Calculated properties

## O diffusion away from the bulk at the Al-terminated RuAl(100) surface, 1.4 O atoms/nm², from its most stable site up to 2.15 Å deep to that on the surface
BEEF-vdW + harmonic transition-state theory on rescaled rev-vdW-DF2 geometries and vibrations results
remark: not checked against measurements
log₁₀(k/s⁻¹) at 200 °C: 10.5
log₁₀(k/s⁻¹) at 300 °C: 11.0
log₁₀(k/s⁻¹) at 400 °C: 11.3

## amorphous InGaZnO4 of low density (5.53 g/cm³), In atom (bonded to 5 O at 2.01 to 2.28 Å), defect-free, quenched sample 4
HSE06 on r2SCAN geometries results
remark: such values missed their lab check, which had only other elements; a learned potential made the glass
¹¹⁵In nuclear quadrupole coupling constant (C_Q): 331 MHz

## amorphous SiO2 film surface with an areal OH density of 4.1/nm², reaction O-H* + HfCpCl3 → O-Hf(C5H5)Cl2* + HCl (HfCpCl3 = trichloro(cyclopentadienyl)hafnium), 1.45 nm² cell
rev-vdW-DF2//r2SCAN+rVV10 results
remark: r2SCAN+rVV10 missed its lab check on barriers; a lower path may exist; one patch of a glass that a learned potential made; the slab has a lower form
activation barrier from the adsorbed state: 0.53 eV
apparent barrier (transition state vs. separated reactants): -0.32 eV

## SiHBr3 adsorbed on Si-terminated hexagonal MoSi2(10-11)
r2SCAN+rVV10//rev-vdW-DF2 results
remark: the same calculation in rev-vdW-DF2 missed its lab check on binding energies
G_ads (harmonic), 10 Pa, 200 °C: 0.77 eV
G_ads (harmonic), 10 Pa, 300 °C: 1.02 eV
G_ads (harmonic), 10 Pa, 400 °C: 1.27 eV

## clean molybdenum (110) surface, reaction SiH2(NEt2)2 → SiH(NEt2)2* + H* (SiH2(NEt2)2 = bis(diethylamino)silane) at a full inhibitor layer of (dimethylamino)trimethylsilane (bound by SiMe3(NMe2) → SiC5H14N* + ½ H2; 2.0 per nm²), 1.54 nm² cell, gas at 10 Pa
transition-state theory on r2SCAN+rVV10 results
remark: not checked against measurements; from a constrained structure, not a true saddle; the inhibitors move aside, over an unknown barrier; the top may be a constrained point on the way into the layer; with estimated vibrations
Arrhenius activation energy of the surface reaction starting from the adsorbed state at 250 °C: 0.61 eV
log10(A / s⁻¹) for the reaction from the adsorbed state at 250 °C: 12.1
log10 of the rate constant from the adsorbed state in s⁻¹ at 250 °C: 6.2
log10(k_rev/s⁻¹) at 250 °C: -4.6
lg of the reactive collision probability at the surface at 250 °C: -8.1

## amorphous In-Zn-O with In:Zn = 1:5, O atom (bonded to 1 In and 3 Zn; 3.64 Å from the defect) at an O vacancy (charge +2; the missing O was bonded to 4 Zn; nearest metals Zn at 2.0 Å, Zn at 2.4 Å, Zn at 2.4 Å, Zn at 2.5 Å and Zn at 3.2 Å)
LAK on r2SCAN geometries results
remark: such values missed their lab check; a learned potential made the glass; includes a lasting rearrangement of the glass
nuclear quadrupole coupling constant C_Q of ¹⁷O: -1.52 MHz

## Ta(CH3O)3 adsorbed on N-terminated ε-TaN(10-11)
r2SCAN+rVV10//rev-vdW-DF2 results
remark: the same calculation in rev-vdW-DF2 missed its lab check
E_form using solid Ta and CH4, H2O and H2 gases as references: -1.90 eV

## zinc-blende BP, Ta_{B}, charge +2, Ta relaxed off the site, no free-carrier scattering
r2SCAN + T-matrix and Boltzmann transport results
remark: this method missed its lab check on dopants that give free carriers; rough, as it's largely extrapolated to long waves
phonon heat conductivity for 1 × 10²¹ defects per cubic centimeter at room temperature: 25.1 W m⁻¹ K⁻¹

## amorphous Si3N4 with 4.3 NH2 and 4.3 NH per nm², (ethylcyclopentadienyl)(pyrrolyl)ruthenium adsorbed on a full inhibitor layer of acetic acid (bound by AcOH + NH2* → C2H3O2* + NH3; 4.3 per nm²), 1.16 nm² cell
optB88-vdW//r2SCAN+rVV10 results
remark: not checked against measurements; one patch of a glass that a learned potential made; the slab has a lower form
molecular adsorption energy (negative if bound): -1.05 eV

## oxygen vacancy with incorporated chlorine near the interface of amorphous SiO2 on amorphous InGaZnO4, model 2, 1.3 Å into the amorphous InGaZnO4 from interface 2
r²SCAN results
remark: one site in one model; a lower structure may be missing; not checked against measurements
Cl binding energy with EF at the valence band edge of a-InGaZnO4 (free-atom reference, positive = bound): 1.49 eV
energy released on binding a free Cl atom, with the Fermi level at mid-gap of amorphous InGaZnO4: 2.25 eV
Eb(Cl) at EF = EC of a-InGaZnO4 (vs. free Cl atom, Eb > 0 means bound): 3.00 eV

## bare C54-TiSi2(001), C atom (bonded to 3 H and C) of intact adsorbed BuSH, coverage 0.64 per nm²
r2SCAN on r2SCAN+rVV10 geometries results
remark: the thin slab distorts; the surface is metastable, as it has a lower form
Q_Bader of C (ground state): -0.05 e
QTAIM charge of C in the presence of the core hole, including the hole's charge: -1.12 e
Bader electron gain ΔN of the adsorbate in response to core ionization (overestimates the transferred charge): 0.35

## rock-salt MgO, (001) film clamped to the lattice of VN, space group I4/mmm, pseudocubic axes a ≤ b
GGA-PBEsol results
remark: not checked against measurements
length of lattice vector a: 4.074 Å
lattice parameter b: 4.074 Å
cell parameter along the c axis: 4.303 Å
V/Z: 17.85 Å³

## loss of C2H4 from TiF4(C2H4) to give TiF4 in the gas phase
r2SCAN-D4//ωB97X-D3(BJ) results
remark: not checked against measurements
ΔE_diss(0 K): 0.17 eV

## gas-phase reaction BMe3 + HF → BMe2F + CH4
r2SCAN-D4//PBE0-D3(BJ) results
remark: not checked against measurements; the barrier from the reactants' complex may be much higher
one-step enthalpic barrier at 298 K, measured from the isolated reactants: 55.1 kJ mol⁻¹

## splitting of chemisorbed CH2CC into adsorbed CHCC and a hydrogen adatom on Si-terminated NbSi2(10-12)
harmonic transition-state theory on optB88-vdW//rev-vdW-DF2 results
remark: the same calculation in rev-vdW-DF2 missed its lab check on barriers; the surface itself rearranges
300 °C reverse rate constant per site at unit coverages, log10(k/s⁻¹): 3.0

## monoclinic (P21/c) Hf0.5Zr0.5O2 with Ga on 3.12% of the cation sites and F on 1.56% of the anion sites, stress-free, one quasi-random Zr16Hf15GaO63F cell
r2SCAN+rVV10 results
effective coordination number around O: 3.4
mean bond length around O: 2.128 Å
effective coordination number around F: 2.9
mean bond length around F: 2.231 Å

## gas-phase reaction Y(NMe2)3 + NH3 → Y(NH2)(NMe2)2 + HNMe2
ωB97M(2)//PBE0-D3(BJ) results
remark: not checked against measurements; the saddle lies below the separated products; the reactants first form a complex; the barrier from the reactants' complex may be much higher
one-step enthalpic barrier at 298 K, measured from the isolated reactants: -55.3 kJ mol⁻¹

## gaseous H2NCH2CH2NH2, name: ethylenediamine
binary-encounter-Bethe (BEB) theory on Hartree-Fock orbitals with an ωB97M-V threshold results
remark: not checked against measurements
total electron impact ionisation cross-section at 70 eV: 10.4 Å²
total electron impact ionisation cross-section at 100 eV: 10.2 Å²
total electron impact ionisation cross-section at 200 eV: 8.24 Å²
total electron impact ionisation cross-section at 500 eV: 4.88 Å²
total electron impact ionisation cross-section at 1000 eV: 2.97 Å²

## gaseous Fe(CO)3(N2)⁺, quartet, cation of: tricarbonyl(dinitrogen)iron
ωB97X-D3(BJ) results
remark: a ground state's spin is unsure
center-to-ligand Fe-C separation: 2.024 Å
center-to-ligand Fe-N separation: 2.121 Å
min ∠C-Fe-C: 110 °
largest angle subtended at Fe by two C atoms: 111 °
smallest angle subtended at iron by its carbon and nitrogen neighbours: 108 °
widest angle at iron between Fe–C and Fe–N bonds: 109 °

## reaction CoCp2(g) → Co(s) + 15/2 C(s) + 5/2 CH4(g)
r2SCAN+rVV10//rev-vdW-DF2 results
remark: this method missed its lab check, putting depositions too far uphill
electronic reaction energy ΔEr: -5.12 eV
thermodynamic driving force as ΔG of reaction at 200 °C, each gas at 1 bar: -5.77 eV
thermodynamic driving force as ΔG of reaction at 300 °C, each gas at 1 bar: -5.90 eV
thermodynamic driving force as ΔG of reaction at 400 °C, each gas at 1 bar: -6.01 eV

## SiO2 on Si0.75Ge0.25(001) biaxially strained to the Si lattice constant, O vacancy (charge 0; 3.0 Å into the amorphous SiO2 from the interface; nearest its centre are Si at 1.3 Å, Si at 1.4 Å and O at 2.4 Å) in a stack
PBEsol on HSE06 geometries results
remark: atoms' shifts narrowly missed their lab check; one small model of the interface; the alloy is an ordered stand-in
initial-state Si 2p BE with the defect minus that without it, for one atom 1.3 Å from the defect center: -0.02 eV
initial-state Si 2p BE with the defect minus that without it, for one atom 1.4 Å from the defect center: 0.00 eV
mean initial-state O 1s core-level shift (CLS) in binding energy due to the defect for 4 atoms at 2.4 Å from its centre: 0.05 eV
mean initial-state O 1s core-level shift (CLS) in binding energy due to the defect for 2 atoms at 2.6 Å from its centre: -0.04 eV
initial-state O 1s BE with the defect minus that without it, for one atom 3.2 Å from the defect center: 0.04 eV
initial-state Si 2p BE with the defect minus that without it, for one atom 3.3 Å from the defect center: -0.02 eV

## In adatom on a free-standing InSe monolayer containing a single top-layer Se vacancy
rev-vdW-DF2 on r2SCAN+rVV10 geometries results
remark: the same calculation in r2SCAN+rVV10 missed its lab check
binding energy at the most stable site, relative to the free atom (positive = bound): 1.94 eV
saddle-point energy for passing through, measured from the free-atom limit: -0.27 eV
ΔE_min (ref. adatom on pristine sheet): -0.57 eV
transition-state energy for passing through the sheet, relative to an adatom on the pristine sheet: 1.09 eV

## gaseous Zr(MeCp)2Me(OMe)⁺, doublet, cation of: methoxo(methyl)bis(methylcyclopentadienyl)zirconium
ωB97X-D3(BJ) results
Hirshfeld spin population on each methylcyclopentadienyl ligand: 0.01
Hirshfeld spin population of the methyl group: 0.81
Hirshfeld spin density on the methoxy group: 0.01

## clean GaN(11-20) slab, reaction N2H4(g) → N2H3* + H* (dissociative adsorption; N2H3 goes to the Ga atom and H to the N atom) at two bonded surface atoms (bare Ga and bare N), 1.14 nm² cell
transition-state theory on rev-vdW-DF2//r2SCAN+rVV10 results
remark: r2SCAN+rVV10 missed its lab check on barriers
log10 of the reaction rate per free site (s⁻¹) from the gas phase at 1 Torr and 700 °C: 3.8
log10 of the reaction rate per free site (s⁻¹) from the gas phase at 1 Torr and 900 °C: 3.6
log10 of the reaction rate per free site (s⁻¹) from the gas phase at 1 Torr and 1100 °C: 3.4
log10 k for the surface reaction of the adsorbed reactant (k in s⁻¹, 700 °C): 6.3
log10 k for the surface reaction of the adsorbed reactant (k in s⁻¹, 900 °C): 7.7
log10 k for the surface reaction of the adsorbed reactant (k in s⁻¹, 1100 °C): 8.7

## amorphous HfO2 film surface with an areal OH density of 6.7/nm², reaction [C4H9S]* + Ru(EtCp)2 → EtCp* + [C4H9S]Ru(EtCp) (Ru(EtCp)2 = bis(ethylcyclopentadienyl)ruthenium) at a full inhibitor layer of butanethiol (bound by BuSH + OH* → C4H9S* + H2O; 3.3 per nm²), less one molecule per cell,, 1.19 nm² cell
optB88-vdW//r2SCAN+rVV10 results
remark: not checked against measurements; a lower path may exist; from a constrained structure, not a true saddle; one patch of a glass that a learned potential made; the constraint may raise the top; the true top may be higher
apparent barrier (transition state vs. separated reactants): 2.58 eV
activation barrier from the adsorbed state: 3.92 eV

## 2H-MoSe2:Nb (P63/mmc, [Nb] = 5.0×10²⁰ cm⁻³, 3.12% of Mo sites), bulk layered crystal, periodic array of neutral dopants, at the undoped r2SCAN+rVV10 lattice, no spin-orbit coupling
TASK on r2SCAN+rVV10 geometries results
remark: not checked against measurements; the sampled k-points may miss some valleys
E_VBM − EF of the pure host at equal hole concentration with a homogeneous compensating background charge: 0.253 eV

## F occupying the oxygen site in amorphous 2:3:1 In-Ga-Zn oxide, at an O site originally bonded to In at 2.05 Å, In at 2.08 Å, In at 2.11 Å, Fermi level at the conduction band minimum, against ½F2 and ½O2
DD-PBE0 results
remark: a learned potential made the glass; not checked against measurements; one site in one model
formation energy of the defect in the +1 charge state: -0.93 eV

## splitting of surface-bound WI into adsorbed tungsten and iodine atoms on Si-terminated tetragonal WSi2(112)
optB88-vdW//rev-vdW-DF2 results
remark: this method puts whole depositions too far uphill
reaction energy with each species adsorbed separately: 0.99 eV

## alpha-Ge, C_{i}, net spin 0 μB at charge 0 and 1 μB at charge -1
HSE06 results
remark: the spin is unsure; a lower electronic state was found; the carrier changes its orbital on the way; one vibration describes it poorly; such barriers missed their lab check, and real ones can be far lower
classical h⁺ capture barrier (CCD curve crossing, q_initial = -1): 0.15 eV

## complex formed between SiCl(CH3)3 and Si(OOH)(OSiH3)3 before they react in the gas phase to yield Si(CH3)3(OOSi(OSiH3)3) and HCl, singlet; second reactant: a molecular model of a hydroperoxide; surface modeled: silica
PW6B95-D3(BJ)//ωB97X-D3(BJ) results
remark: not checked against measurements
enthalpy minus the summed enthalpies of the isolated reactants, all at 298 K: -31.1 kJ mol⁻¹

## splitting of chemisorbed CH3CCH into adsorbed CH3CC and a hydrogen adatom on Al-terminated Al3Ta(110)
rev-vdW-DF2 results
remark: this method missed its lab check
barrier height from the adsorbed reactant to the transition state: 1.27 eV
TS energy vs. gas-phase reactant: -0.41 eV

## solid LaF3 in P-3c1, etch reaction LaF3(s) + Hacac(g) → LaF2(acac)(g) + HF(g)
RPBE//r2SCAN+rVV10 results
remark: only r2SCAN+rVV10 has a lab check's verdict
overall reaction energy per removed atom: 2.15 eV